Simulation summary

According to DFT (r2SCAN), antimony diffusion by exchange with a vacancy in cubic titanium mononitride (TiN) (space group Fm-3m, No. 225) (on N's site, paired with a vacancy of N) (remark: not checked against measurements) has a vacancy–solute binding energy, positive for attraction of 0.30 eV. At the PBEsol on r²SCAN geometries level, Ga migration by the vacancy mechanism in V2AlC (space group P63/mmc) (on Al's site, paired with a vacancy of Al) (remark: not checked against measurements) shows a vacancy–solute binding energy, positive for attraction of 0.06 eV. At the PBEsol on r²SCAN geometries level, cadmium diffusion by exchange with a vacancy in hexagonal tungsten monocarbide (WC) (space group P-6m2, No. 187) (on C's site, paired with a vacancy of C) (remark: not checked against measurements; the host rearranges differently round the pair and the lone vacancy) shows a vacancy–solute binding energy, positive for attraction of 0.59 eV. At the PBEsol on r²SCAN geometries level, Ni migration by the vacancy mechanism in PtAl2 (space group Fm-3m) (on Al's site, paired with a vacancy of Al) (remark: not checked against measurements) shows a vacancy–solute binding energy, positive for attraction of 0.29 eV. At the RPBE on r²SCAN geometries level, hafnium diffusion by exchange with a vacancy in orthorhombic titanium disilicide (TiSi2) (space group Cmcm, No. 63) (on Ti's site, paired with a vacancy of Ti, axes a < c < b) (remark: not checked against measurements) shows a vacancy–solute binding energy, positive for attraction of 0.05 eV. According to RPBE on r²SCAN geometries, rhenium diffusion by exchange with a vacancy in cubic zirconium monocarbide (ZrC) (space group Fm-3m, No. 225) (on Zr's site, paired with a vacancy of Zr) (remark: not checked against measurements) has a vacancy–solute binding energy, positive for attraction of 1.29 eV. According to RPBE on r²SCAN geometries, scandium diffusion by exchange with a vacancy in orthorhombic nickel monosilicide (NiSi) (space group Pnma, No. 62) (on Ni's site, paired with a vacancy of Ni, axes b < a < c) (remark: not checked against measurements; the host rearranges differently round the pair and the lone vacancy; in the lowest pair an atom of Si has filled the Ni vacancy and left its own site empty) has a vacancy–solute binding energy, positive for attraction of 0.89 eV. At the optB86b-vdW on r²SCAN geometries level, rhenium diffusion by exchange with a vacancy in hexagonal hafnium diboride (HfB2) (space group P6/mmm, No. 191) (on Hf's site, paired with a vacancy of Hf) (remark: not checked against measurements; may not be converged with the cell's size) shows a vacancy–solute binding energy, positive for attraction of 0.79 eV. At the optB86b-vdW on r²SCAN geometries level, osmium diffusion by exchange with a vacancy in trigonal tantalum heminitride (Ta2N) (space group P-31m, No. 162) (on Ta's site, paired with a vacancy of Ta) (remark: not checked against measurements) shows a vacancy–solute binding energy, positive for attraction of 0.58 eV. At the PBEsol on r²SCAN geometries level, Nb migration by the vacancy mechanism in Ta2C (space group P-3m1) (on Ta's site, paired with a vacancy of Ta) (remark: not checked against measurements) shows a vacancy–solute binding energy, positive for attraction of 0.07 eV. At the DFT (r2SCAN) level, copper diffusion by exchange with a vacancy in orthorhombic rhodium monosilicide (RhSi) (space group Pnma, No. 62) (on Si's site, paired with a vacancy of Si, axes b < a < c) (remark: not checked against measurements) shows a vacancy–solute binding energy, positive for attraction of 0.20 eV. According to DFT (r2SCAN), scandium diffusion by exchange with a vacancy in hexagonal niobium diboride (NbB2) (space group P6/mmm, No. 191) (on Nb's site, paired with a vacancy of Nb) (remark: not checked against measurements; the ideal crystal is unstable in this method) has a vacancy–solute binding energy, positive for attraction of 0.02 eV. According to RPBE on r²SCAN geometries, yttrium diffusion by exchange with a vacancy in cubic zirconium mononitride (ZrN) (space group Fm-3m, No. 225) (on Zr's site, paired with a vacancy of Zr) (remark: not checked against measurements) has a vacancy–solute binding energy, positive for attraction of 0.03 eV. At the RPBE on r²SCAN geometries level, bismuth diffusion by exchange with a vacancy in tetragonal Al3Ru2 (space group I4/mmm, No. 139) (on Al's site, paired with a vacancy of Al) (remark: not checked against measurements) shows a vacancy–solute binding energy, positive for attraction of 0.83 eV. At the DFT (r2SCAN) level, gold diffusion by exchange with a vacancy in cubic ruthenium monosilicide (RuSi) (space group Pm-3m, No. 221) (on Si's site, paired with a vacancy of Si) (remark: not checked against measurements; may not be converged with the cell's size) shows a vacancy–solute binding energy, positive for attraction of -0.15 eV. According to RPBE on r²SCAN geometries, Cd migration by the vacancy mechanism in Mo2C (space group Pbcn) (on Mo's site, paired with a vacancy of Mo, axes a < c < b) (remark: not checked against measurements) has a vacancy–solute binding energy, positive for attraction of 0.61 eV. According to DFT (r2SCAN), Ge migration by the vacancy mechanism in HfC (space group Fm-3m) (on Hf's site, paired with a vacancy of Hf) (remark: not checked against measurements) has a vacancy–solute binding energy, positive for attraction of 2.06 eV. At the optB86b-vdW on r²SCAN geometries level, titanium diffusion by exchange with a vacancy in cubic gold (Au) (space group Fm-3m, No. 225) (on Au's site, paired with a vacancy of Au) (remark: not checked against measurements; a moment differs between the k-meshes) shows a vacancy–solute binding energy, positive for attraction of 0.02 eV. According to DFT (r2SCAN), potassium diffusion by exchange with a vacancy in orthorhombic molybdenum mononitride (MoN) (space group Pnma, No. 62) (on Mo's site, paired with a vacancy of Mo, axes b < c < a) (remark: not checked against measurements; the perfect host can distort, which makes this less sure; a structure wasn't relaxed in its final electronic state) has a vacancy–solute binding energy, positive for attraction of 0.98 eV. According to RPBE on r²SCAN geometries, vacancy-mediated iridium diffusion on the titanium sublattice in tetragonal Ti2CN (space group I4_1/amd, No. 141) (an ordered alloy) (remark: not checked against measurements) has a vacancy–solute binding energy, positive for attraction of 0.38 eV. According to optB86b-vdW on r²SCAN geometries, silicon diffusion by exchange with a vacancy in hexagonal zirconium boride (ZrB2) (space group P6/mmm, No. 191) (on Zr's site, paired with a vacancy of Zr) (remark: not checked against measurements; may not be converged with the cell's size) has a vacancy–solute binding energy, positive for attraction of 1.03 eV. At the optB86b-vdW on r²SCAN geometries level, platinum diffusion by exchange with a vacancy in tetragonal niobium trialuminide (NbAl3) (space group I4/mmm, No. 139) (on Al's site, paired with a vacancy of Al) (remark: not checked against measurements) shows a vacancy–solute binding energy, positive for attraction of -0.22 eV. According to PBEsol on r²SCAN geometries, Sb migration by the vacancy mechanism in TiC (space group Fm-3m) (on C's site, paired with a vacancy of C) (remark: not checked against measurements) has a vacancy–solute binding energy, positive for attraction of 0.17 eV. At the PBEsol on r²SCAN geometries level, platinum diffusion by exchange with a vacancy in orthorhombic iridium monosilicide (IrSi) (space group Pnma, No. 62) (on Ir's site, paired with a vacancy of Ir, axes b < a < c) (remark: not checked against measurements) shows a vacancy–solute binding energy, positive for attraction of 0.02 eV. According to DFT (r2SCAN), Li migration by the vacancy mechanism in Nb2N (space group P-31m) (on Nb's site, paired with a vacancy of Nb) (remark: not checked against measurements) has a vacancy–solute binding energy, positive for attraction of 0.31 eV. At the RPBE on r²SCAN geometries level, Al migration by the vacancy mechanism in TiSi (space group Pnma) (on Si's site, paired with a vacancy of Si, axes b < c < a) (remark: not checked against measurements) shows a vacancy–solute binding energy, positive for attraction of -0.02 eV. According to RPBE on r²SCAN geometries, Ir migration by the vacancy mechanism in TaC (space group Fm-3m) (on C's site, paired with a vacancy of C) (remark: not checked against measurements) has a vacancy–solute binding energy, positive for attraction of 0.15 eV. At the RPBE on r²SCAN geometries level, osmium diffusion by exchange with a vacancy in cubic niobium(IV) carbide (NbC) (space group Fm-3m, No. 225) (on C's site, paired with a vacancy of C) (remark: not checked against measurements; the ideal crystal is unstable in this method) shows a vacancy–solute binding energy, positive for attraction of 0.03 eV. At the DFT (r2SCAN) level, vacancy-mediated iron diffusion on the nitrogen sublattice in tetragonal AlTiN2 (space group I4_1/amd, No. 141) (an ordered alloy) (remark: not checked against measurements) shows a vacancy–solute binding energy, positive for attraction of 1.23 eV. According to DFT (r2SCAN), potassium diffusion by exchange with a vacancy in cubic AlIr (space group Pm-3m, No. 221) (on Al's site, paired with a vacancy of Al) (remark: not checked against measurements; the ideal crystal is unstable in this method; may not be converged with the cell's size) has a vacancy–solute binding energy, positive for attraction of -0.33 eV. According to RPBE on r²SCAN geometries, Sc migration by the vacancy mechanism in Pd2Si (space group P-62m) (on Pd's site, paired with a vacancy of Pd) (remark: not checked against measurements) has a vacancy–solute binding energy, positive for attraction of 0.07 eV. According to RPBE on r²SCAN geometries, Ir migration by the vacancy mechanism in W2C (space group P-31m) (on W's site, paired with a vacancy of W) (remark: not checked against measurements) has a vacancy–solute binding energy, positive for attraction of 0.43 eV.